Calculated properties

Compound  Symmetry  Case  Theory  Remark  Result
rhombohedral TaNbC2 (11-20)  R-3m  7.9 Å film  DFT (PBE)  -  density of states within about 0.2 eV of the Fermi level 0.476 states/eV per atom
tetragonal WMo (110)  P4/mmm  6.7 Å film  WC  -  theoretical band gap 0.00 eV
Ni3Sn  P63/mmc  (0001) surface, 6.3 Å film  r2SCAN meta-GGA  -  work function 4.75 eV
tetragonal TiZrN2  P4/mmm  neutral Ti vacancy (V_{Ti}), 32-atom cell, from the pure elements  DFT (PBEsol)  -  formation energy 3.09 eV
orthorhombic TiMo7  Cmmm  Nb replacing Ti (Nb_{Ti}), 1 in 4  r2SCAN meta-GGA  -  lattice constant a 6.311 Å; lattice constant b 8.915 Å; lattice constant c 4.468 Å; mean distance from the doped site to its 8 nearest neighbours 2.740 Å; change in volume per atom 0.443 %
monoclinic Ge5Si11  Pm  -  DFT (PBE)  -  lattice constant a 6.778 Å; lattice constant b 3.917 Å; lattice constant c 12.93 Å
tetragonal GaAl2NP2 (100)  I-4m2  7.3 Å film  HSE06@PBE  -  ionization potential 5.50 eV
tetragonal IrCuAl4 (100)  I422  9.0 Å film  DFT (PBE)  -  work function 4.06 eV
trigonal K2As2SnS6  P-3  neutral K vacancy (V_{K}), 33-atom cell  DFT (PBE)  -  mean outward shift of the defect site's first shell of neighbours -0.071 Å; largest shift of a host atom 0.388 Å
SrCaTi2O6  I-42m  (100) surface, 5.4 Å film  HSE06 hybrid DFT  -  theoretical smallest direct gap 4.935 eV
Ni4As3Se5  R3  neutral As-on-Se antisite (site 3 of 3), 24-atom cell  DFT (PBEsol)  -  mean outward shift of the defect site's first shell of neighbours -0.014 Å; largest shift of a host atom 0.024 Å
orthorhombic In3GaP4  Amm2  Sn replacing Ga (Sn_{Ga}), under -0.75% of biaxial strain in the (001) plane, 1 in 4  rSCAN  doubtful: it includes the strain energy of another functional's geometry  substitution energy 1.56 eV
tetragonal Zr3VN4  P4/mmm  Ta replacing vanadium (Ta_{V}), 1 in 4  PET-OMat-S (machine-learned potential)  -  substitution energy -0.07 eV
2H-tungsten telluride  -  -  HSE06@PBE  -  theoretical smallest direct gap 1.423 eV
orthorhombic HfZr2CN2  Imm2  -  PET-OMAD-S (machine-learned potential)  -  lowest optical phonon at the zone centre (negative if imaginary) 155.4 cm⁻¹
rhombohedral InGaO3  R3c  -  PET-MAD-S 1.6+D3(BJ) (machine-learned potential)  -  energy of mixing from Ga2O3 and In2O3 in the R-3c structure 17.38 meV/atom